First-principles data

Compound & System & Theory & Remark & Core-level C 1s binding-energy shift (relative to C bonded to 2 H, N and C in gaseous SiMe3(NC4H8)) [eV] \\
\hline
dried amorphous SiO$_2$ surface with strained, exposed Si and a free OH density of 1.4 nm⁻² & C atom (bonded to 2 H, C and N; one of 2 alike) of intact adsorbed trimethyl(pyrrolidino)silane, at a coverage of 0.69/nm² & PBEsol ΔSCF on r2SCAN+rVV10 geometries & not checked against measurements; one small patch, and a learned potential made the glass; the surface is metastable, as it has a lower form & 0.73 \\